{"compound": "CaCN2", "space_group": "C2/m", "method": "PBEsol", "stiffness matrix element C11 [GPa]": 103.0, "stiffness matrix element C12 [GPa]": 38.43, "stiffness matrix element C13 [GPa]": 56.80, "stiffness matrix element C33 [GPa]": 212.6, "stiffness matrix element C44 [GPa]": 6.71}
{"compound": "CaGeN2", "space_group": "R-3m", "method": "PET-MAD-S 1.6 (machine-learned potential)", "remark": "doubtful: the cell is unstable against strain in DFT", "stiffness matrix element C11 [GPa]": 83.19, "stiffness matrix element C12 [GPa]": 24.71, "stiffness matrix element C13 [GPa]": 42.03, "stiffness matrix element C33 [GPa]": 222.4, "stiffness matrix element C44 [GPa]": -2.92}
{"compound": "Sb2SrZn2", "space_group": "P-3m1", "method": "PBEsol", "remark": "doubtful: the cell is unstable against strain in DFT", "stiffness matrix element C11 [GPa]": 89.57, "stiffness matrix element C12 [GPa]": 33.63, "stiffness matrix element C13 [GPa]": 28.34, "stiffness matrix element C33 [GPa]": 73.77, "stiffness matrix element C44 [GPa]": -17.83}
{"compound": "BaH2V2", "space_group": "P-3m1", "method": "MACE-MPA-0 (machine-learned potential)", "stiffness matrix element C11 [GPa]": 61.03, "stiffness matrix element C12 [GPa]": 52.13, "stiffness matrix element C13 [GPa]": 41.05, "stiffness matrix element C33 [GPa]": 53.94, "stiffness matrix element C44 [GPa]": 10.51}
{"compound": "AsKPb", "space_group": "P63/mmc", "method": "PET-OMAD-S (machine-learned potential)", "remark": "doubtful: the cell is unstable against strain in DFT", "stiffness matrix element C11 [GPa]": 26.92, "stiffness matrix element C12 [GPa]": 51.62, "stiffness matrix element C13 [GPa]": 5.60, "stiffness matrix element C33 [GPa]": 15.87, "stiffness matrix element C44 [GPa]": 6.02}
{"compound": "Heusler LiPd2Ge", "space_group": "Fm-3m", "method": "PET-OMAD-S (machine-learned potential)", "stiffness matrix element C11 [GPa]": 131.3, "stiffness matrix element C12 [GPa]": 135.1, "stiffness matrix element C44 [GPa]": 71.01}
{"compound": "PbZn2", "space_group": "Fm-3m", "method": "PET-OMAD-S (machine-learned potential)", "stiffness matrix element C11 [GPa]": 45.62, "stiffness matrix element C12 [GPa]": 51.73, "stiffness matrix element C44 [GPa]": -6.69}
{"compound": "rhombohedral KNbO3", "space_group": "R3m", "method": "PET-OMat-S (machine-learned potential)", "stiffness matrix element C11 [GPa]": 185.9, "stiffness matrix element C12 [GPa]": 69.99, "stiffness matrix element C13 [GPa]": 42.65, "stiffness matrix element C33 [GPa]": 184.8, "stiffness matrix element C44 [GPa]": 20.20}